DFT results

Within r2SCAN+rVV10//rev-vdW-DF2, CH2CHC adsorbed on Ni/Si-terminated NiSi(010) (axes b < a < c) (remark: the same calculation in rev-vdW-DF2 missed its lab check) is found to have a formation energy (against CH4(g) and H2(g)) of 2.58 eV.
gaseous RhCp(C2Me2) (name: (2-butyne)(cyclopentadienyl)rhodium) was studied in ωB97M-V//ωB97X-D3(BJ), where its Rh 4d share of the extra electron's orbital in the relaxed anion equals 57 %, its C 2p share of the extra electron's orbital in the relaxed anion equals 40 % and its root-mean-square radius of the extra electron's orbital in the relaxed anion equals 1.9 Å.